{"compound": "CdSe₂Te₆Zn₇", "space_group": "#25", "method": "PBEsol", "lowest ω_opt(Γ) (< 0 if imaginary) [1/cm]": 30.63}